DFT results

We ran DFT-PBEsol on yttrium hexaboride (Pm-3m) (at 10 GPa) and found that its lattice constant a is 4.006 Å, its density is 3.971 g/cm³, its mean distance to the nearest neighbour is 1.781 Å, its shortest distance from Y to its first shell of neighbours is 2.942 Å, its longest distance from Y to its first shell of neighbours is 2.942 Å and its change in volume is -5.019 %. Experimentally, YB6 (Pm-3m) at ambient pressure has a = 4.103 Å (polycrystal). Experimentally, YB6 (cubic, Pm-3m) at ambient pressure has a density of 3.72 g/cm³ (theoretical density).
We ran DFT-PBEsol on LaZn (Pm-3m) (at 6 GPa) and found that its lattice constant a is 3.574 Å, its density is 7.428 g/cm³, its mean distance to the nearest neighbour is 3.096 Å, its shortest distance from La to its first shell of neighbours is 3.096 Å, its longest distance from La to its first shell of neighbours is 3.096 Å and its change in volume is -8.951 %. In experiments on LaZn (B2 (CsCl type), Pm-3m) at ambient pressure, a = 3.75 Å.
When NaAg2 (Fd-3m) is calculated with DFT-PBEsol, the lattice constant a is 7.846 Å, the density is 6.565 g/cm³ and the mean distance to the nearest neighbour is 2.934 Å. In the lab, it shows a = 7.91 Å (MgCu2 type).
When LaScO3 (P-6m2) (at 3 GPa) is calculated with DFT-PBEsol, the lattice constant a is 5.882 Å, the lattice constant c is 2.977 Å, the density is 4.316 g/cm³, the mean distance to the nearest neighbour is 2.191 Å, the shortest distance from La to its first shell of neighbours is 2.377 Å and the longest distance from La to its first shell of neighbours is 2.377 Å. In experiments on LaScO3 (perovskite, Pnma) at ambient pressure, the density is 5.786 g/cm³ (from unit-cell volume).